α-Al2O3 [R-3c], vacancy–H defect pair (V_O–H_i), charge 0, spin 1/2, about C1 symmetry, nucleus: Al with 1 H at 1.81 Å and 5 O at 1.85 to 2.04 Å, 3.6 Å from the atom with the most spin
functional: HSE06
remark: this charge is never the stable one
e²qQ/h of ²⁷Al: 4.23 MHz
η: 0.27
Voronoi atomic spin population ρ: 0.013 electrons
atomic s spin population ρ_s (PAW sphere): 0.005 electrons
spin-up minus spin-down p occupation in the atom's PAW sphere: 0.005 electrons
atomic d spin population ρ_d (PAW sphere): 0.003 electrons

2H-AlN, Mg substituting for Al (Mg_Al), charge 0, spin 1/2, about C3v symmetry, nucleus: Al with 4 N at 1.87 to 1.91 Å, 1.91 Å from the atom with the most spin, mean of 3 alike
functional: DD-PBE0 on HSE06 geometries
e²qQ/h of ²⁷Al: 5.62 MHz
Voronoi atomic spin population ρ: -0.004 electrons